Task: estimate the LMBJ result for ZnMg₂O₃ [Immm, No. 71] (+3.6% [010]/[100] shear strain).
Answer: calculated band gap Eg 4.86 eV